Calculated properties

According to rev-vdW-DF2//r²SCAN+rVV10, the etch step (*N)2Si(OH)2 + H2O(g) + H2O(g) → (*N)Si(OH)3 + *NH + H2O(g) (H2O breaking the Si-N back bond, with a second H2O as the proton's relay; once the site has reacted with 1 H2O; the site also has a dative bond to *NH2) on β-Si3N4(0001) with 6.0 OH and 6.0 NH per nm² (1.50 nm² cell) (remark: r2SCAN+rVV10 missed its lab check on barriers; a better way to the gas may need less; a higher saddle may lie on the way; includes the relief of any strain from the step before; the saddle covers only part of the step; the surface is metastable, as it has a lower form) has an overall barrier (largest rise from any state to a later one, desorption included) of 1.41 eV.

According to rev-vdW-DF2, N migration toward the Sc-terminated (010) face of ScSi from below (axes c < a < b, the most weakly bound atom of an adsorbed layer of 10.3 N atoms/nm² (6 per cell), with the others left on the surface, from its most stable site up to 2.15 Å deep to that on the surface) (remark: not checked against measurements) has an overall barrier (without zero-point energy) of 1.37 eV, a zero-point correction to the barrier of -0.03 eV and a rate prefactor (300 °C) of 7.3e+12 s⁻¹.

According to r²SCAN+rVV10, the etch step *TaF + *F → TaF2(g) (the Ta is an adatom, and takes F from the terrace) on Ta(110) with 3.3×10¹⁴ F/cm² on its terrace (surface area of 1.23 nm² per cell) (remark: not checked against measurements; a higher saddle may lie on the way; the open-shell product is less sure) has an overall barrier (largest rise from any state to a later one, desorption included) of 4.90 eV.

According to HSE06-D3(BJ)//r²SCAN+rVV10 with a ωB97M-V cluster correction, the reaction O-GeI3* + H → O-GeI2* + HI (ligand's removal by a hydrogen atom; following O-H* + GeI4 → O-GeI3* + HI; the grafted Ge is bonded to one O of the surface) on hydroxylated α-cristobalite SiO2(101) (single silanols, 4.9 OH/nm²) (in-plane supercell area of 1.63 nm²) (remark: not checked against measurements; no saddle was found) has an overall barrier (largest rise from any state to a later one, desorption included) of 0.41 eV.

At the r²SCAN+rVV10 on rescaled rev-vdW-DF2 geometries level, inward diffusion of O at the Ru(10-10) surface (the most weakly bound atom of an adsorbed layer of 14.4 O atoms/nm² (10 per cell), with the others left on the surface, from its most stable site up to 2.15 Å deep to that 2.15 to 4.3 Å deep) (remark: not checked against measurements) shows an overall barrier (without zero-point energy) of 2.32 eV.

At the ωB97M-V//r²SCAN+rVV10 level, the reaction Si-H* + Sb(NMe2)3 → Si-Sb(NMe2)2* + HNMe2 (ligand exchange on a hydrogen-ended surface) on dimerized Si(100)-(2×1), θ(H) = 1 ML, one H on every dimer atom (A = 1.18 nm² per surface cell) (remark: not checked against measurements; includes a rearrangement after desorption) shows an overall barrier (largest rise from any state to a later one, desorption included) of 0.77 eV.

According to HSE06-D3(BJ)//r²SCAN+rVV10, the etch step *In + *OH + HCl(g) → *In-Cl + H2O(g) (HCl turning OH into H2O, with its Cl going to In; once the site has reacted with 1 HCl) on clean a-InGaZnO4 (surface area of 1.16 nm² per cell) (remark: not checked against measurements; a higher saddle may lie on the way; one patch of a glass that a learned potential made; other bonds change too; the path doesn't form the gaseous product; the reference surface relaxed to a lower form) has an overall barrier (largest rise from any state to a later one, desorption included) of 1.20 eV.

At the HSE06-D3(BJ)//r²SCAN+rVV10 level, the etch step (*C)2(*CH)CH + O(g) → (*C)2(*CH)C• + OH(g) (O• taking H) on C(100)-(2×1):H diamond, singly H-terminated dimer atoms (surface area of 1.01 nm² per cell) (remark: this method missed its lab check on barriers; a spin crossing wasn't calculated; no saddle was found; other bonds change too; semilocal DFT tends to lower or remove radicals' barriers) shows an overall barrier (largest rise from any state to a later one, desorption included) of 1.01 eV.

At the RPBE on rescaled rev-vdW-DF2 geometries level, outward diffusion of H at the Si/Ti-terminated C54-TiSi2(131) surface (axes a < b < c, the most weakly bound atom of an adsorbed layer of 9.5 H atoms/nm² (7 per cell), with the others left on the surface, from its most stable site 2.15 to 4.3 Å deep to that up to 2.15 Å deep) (remark: not checked against measurements) shows an overall barrier (without zero-point energy) of 0.46 eV.

According to RPBE//r²SCAN+rVV10, the ligand transfer F* + SiCl(CH3)3 → Cl* + SiF(CH3)3, which hands Cl to a top Zn atom (originally bonded to 4 F and 1 O) on fluorine-passivated wurtzite ZnO(10-10) with 11.9 fluorine atoms per nm² (surface area of 1.34 nm² per cell) (remark: r2SCAN+rVV10 missed its lab check on barriers; a more strongly bound state lies off this path; the surface is metastable, as it has a lower form) has an overall barrier (largest rise from any state to a later one, desorption included) of 1.24 eV.

At the r²SCAN+rVV10 level, the ligand transfer F* + Hhfac → hfac* + HF, which hands hfac to a top Li atom (originally bonded to 5 F) on LiF(100) slab (surface area of 1.18 nm² per cell) (remark: this method missed its lab check on barriers; a higher saddle may lie on the way; a lower path may exist; no saddle was found; the barrier may be largely the molecule's release from another site; the product has a lower form) shows an overall barrier (largest rise from any state to a later one, desorption included) of 1.93 eV.

According to rev-vdW-DF2//r²SCAN+rVV10, the ligand transfer F* + TiCl4 → Cl* + TiFCl3, which hands Cl to a top Sn atom (originally bonded to 5 O and 1 F) on fluorinated (110) surface of rutile SnO2 bearing 9.3 F atoms per nm² (surface area of 1.29 nm² per cell) (remark: r2SCAN+rVV10 missed its lab check on barriers; a higher saddle may lie on the way; a more strongly bound state lies off this path; sensitive to the slab's thickness) has an overall barrier (largest rise from any state to a later one, desorption included) of 0.37 eV.

At the RPBE//r²SCAN+rVV10 level, the etch step *Ga + *AsH2 + HBr(g) → *Ga-Br + AsH3(g) (HBr turning AsH2 into AsH3; once the site has reacted with 2 HBr) on clean GaAs(110) surface (simulation cell of 1.35 nm²) (remark: not checked against measurements; a better way to the gas may need less; the barrier may be largely the molecule's release from another site) shows an overall barrier (largest rise from any state to a later one, desorption included) of 0.32 eV.

At the rev-vdW-DF2//r²SCAN+rVV10 level, the etch step *Y + *OH + HF(g) + H2O(g) → *Y-F + H2O(g) + H2O(g) (HF turning OH into H2O, with H2O as the proton's relay) on hydroxylated bixbyite Y2O3(111), with 3.1 bridging OH per nm² (surface area of 1.94 nm² per cell) (remark: not checked against measurements; a higher saddle may lie on the way; a lower path may exist) shows an overall barrier (largest rise from any state to a later one, desorption included) of 1.67 eV.

According to ωB97M-V//r²SCAN+rVV10, the reaction O-H* + O-Hf(OtBu)3* → (O)2Hf(OtBu)2* + tBuOH (later ligand exchange; following O-H* + Hf(OtBu)4 → O-Hf(OtBu)3* + tBuOH; the grafted Hf is bonded to two O of the surface) on hydroxylated monoclinic HfO2(-111) surface with terminal and bridging OH densities of 2.3 and 2.3 nm⁻², respectively (A = 1.31 nm² per surface cell) (remark: r2SCAN+rVV10 missed its lab check on barriers; a higher saddle may lie on the way; a lower path may exist; may be largely strain; other bonds change too; the saddle may be that of another motion) has an overall barrier (largest rise from any state to a later one, desorption included) of 2.27 eV.

At the RPBE on rescaled rev-vdW-DF2 geometries level, outward diffusion of N at the Si-terminated MnP-type RhSi(011) surface (axes b < a < c, the most weakly bound atom of an adsorbed layer of 5.1 N atoms/nm² (4 per cell), with the others left on the surface, from its most stable site up to 2.15 Å deep to that on the surface) (remark: not checked against measurements; the saddle leads to a state with another adatom moved) shows an overall barrier (without zero-point energy) of 0.98 eV.